Simulation summary

| formula | space group | system | theory | remark | result |
|---|---|---|---|---|---|
| beta-gallium sesquioxide | C2/m | substitutional Be on the Ga site, Wyckoff position 4i, 4-fold coordinated by O, average bond length 1.85 Å | HSE06 | the carriers may be the host's own; a charge may not be stable; the host's gap may be too narrow; not checked against measurements | E(0/+) - E_VBM 0.97 eV; E_CBM - E(0/+) 3.26 eV |
| hydroxylated monoclinic HfO2(-111) surface (2.3 terminal OH/nm², 2.3 bridging OH/nm²) | - | F atom (bonded to Hf, and to Hf of the surface; one of 2 alike) of intact adsorbed HfF4, surface coverage 0.76 nm⁻² | r2SCAN on r2SCAN+rVV10 geometries | - | Q_Bader of F (ground state) -0.74 e; Bader charge of F with the core hole (hole charge included) 0.00 e; number of electrons gained by the adsorbate on core-hole formation from Bader analysis, which overestimates the charge transfer 0.19 |
| the gas-phase dissociative electron attachment e⁻ + MoCp(allyl) → Mo(allyl) + Cp⁻ | - | - | r2SCAN-D4//ωB97X-D3(BJ) | not checked against measurements; a ground state's spin is unsure | thermodynamic threshold energy at 0 K 2.25 eV |
| a (100) superlattice of rutile TiO2 and GeO2 | - | 1 and 3 cation planes in turn, stress-free | HSE06 on r2SCAN+rVV10 geometries | not checked against measurements | formation energy from 0.25 rutile TiO2 and 0.75 rutile GeO2 15.1 meV per formula unit |
| α-cristobalite SiO2(101) slab with single (Q3) silanols at a coverage of 4.9 nm⁻² | - | O atom (in AlCl3HHfO2; bonded to H and Al; accepting an H bond from O) of the adsorbed product of the step Al-O-H* + HfCl4 → Al-O-HfCl3* + HCl (earlier: AlMe3 monomer binds at O-H and loses Me as CH4, then H2O replaces the grafted group's Me with OH, releasing CH4 (twice)), surface coverage 0.61 nm⁻² | HSE06 ΔSCF on r2SCAN+rVV10 geometries | its lab check passed, but had no case like this; the product may have lower forms | binding energy E_b of the oxygen 1s level with respect to the vacuum level of the surface without adsorbates (calibrated to one measured line) 537.77 eV; O 1s core-level shift with respect to the substrate line -0.18 eV |
| gaseous 1,3-dimethylimidazol-2-ylidene (IMe) | - | N atom (bonded to 3 C; one of 2 alike), molecule in vacuo | HSE06 ΔSCF on r2SCAN+rVV10 geometries | - | nitrogen 1s ionisation energy referred to the vacuum level and calibrated against one measured line 405.84 eV; ΔE_B(N 1s) relative to N bound to 3 H in NH3(g) 0.32 eV |
| antiparallel bilayer HfSe2 sliding from AbC AcB to AbC BaC stacking | - | P_⊥ = 4 GPa, sites bottom → top, anions uppercase | r2SCAN+rVV10 | not checked against measurements | shear DW energy (FK model) 1.119 eV/nm; γ_DW (tensile, Frenkel-Kontorova) 1.752 eV/nm; tensile domain wall thickness in the FK model 4.36 nm |
| carbon | Fd-3m | F on a lattice site, charge +2, spin 1/2, about C3v symmetry, nucleus: C with 4 C at 1.53 to 1.57 Å, 2.31 Å from the atom with the most spin, mean of 3 alike | DD-PBE0 on HSE06 geometries | - | isotropic ¹³C hyperfine coupling constant 12.9 MHz; anisotropic ¹³C HFC A_aniso (A∥ = A_iso + 2A_aniso) 1.65 MHz; integrated spin magnetization in the atom's Voronoi volume 0.013 electrons |
| H⁻ formation from gaseous SeH(SiH3) by electron-induced ion-pair dissociation, leaving Se(SiH3)⁺ | - | - | B2GP-PLYP-D3(BJ)//ωB97X-D3(BJ) | not checked against measurements | thermodynamic threshold energy at 0 K 11.70 eV |
| Cu(111) (clean surface) | - | ordered monolayer of the phosphonic acid C12H27O3P (R-PO(OH)2 → RPO3* + H2, R = dodecyl), packing density 5.21 molecules/nm², 2 per supercell | optB88-vdW on rev-vdW-DF2 geometries | this kind of calculation missed its lab check; such changes were mostly too negative; noisy by about 0.05 eV; includes a rearrangement of the surface; without spin, though the layer may be magnetic | work function shift ΔΦ on coating -0.55 eV |
| reaction Co(tmeda)* → Co(CH3N(CH3)CH2CHN(CH3)CH3)* + H* on Co(0001) | - | tmeda: tetramethylethylenediamine | RPBE//rev-vdW-DF2 | this method puts whole depositions too far uphill | surface reaction energy ΔE, each adsorbate in its own cell 1.03 eV |
| amorphous InGaZnO4 (cooled at 270 K/ps) | - | O atom (bonded to 2 In and 1 Zn; 3.00 Å from the defect) at interstitial H (charge -1; as H on metal; nearest metals In at 1.7 Å, Zn at 3.0 Å, Ga at 3.2 Å, Zn at 3.4 Å and Zn at 3.5 Å) | HSE06 on r2SCAN geometries | such values missed their lab check; a learned potential made the glass; usually not the lowest form at this charge | NQCC C_Q for ¹⁷O 6.19 MHz |
| C at the Σ3 (112) coherent twin (symmetric tilt about [1-10]) in bcc Mo | - | interstitial segregant, 8.22 atoms/nm² of boundary | r²SCAN | - | minimum C-Mo distance 2.06 Å; Bader charge of the C solute -1.50 e; Δδ_n (normal expansion, relative to clean GB) 0.41 Å |
| diamond cubic elemental silicon | - | Ge interstitial, total magnetization (μB): 0 for q = 0, 1 for q = -1 | HISS | such values missed their lab check | vertical photoionization energy for electron emission from charge state -1 0.09 eV; vertical optical emission energy, defect to valence band, charge -1 before capture 1.32 eV |
| formation of the CO⁺/Mo(C6H6)(CO)⁻ ion pair in electron collisions with free Mo(C6H6)(CO)2 molecules | - | - | PBE0-D3(BJ)//ωB97X-D3(BJ) | not checked against measurements | thermodynamic threshold energy at 0 K 15.44 eV |
| N adatoms on the Si-terminated (011) surface of MnP-type RhSi (axes b < a < c) | - | A = 1.58 nm² | rev-vdW-DF2 | not checked against measurements; the surface itself rearranges; at best metastable in rev-vdW-DF2; lies above a mixture of thinner and denser layers in rev-vdW-DF2; the program warned about an electronic state | integral formation energy per adsorbate at 13.3 nm⁻², referred to gaseous N2 0.69 eV |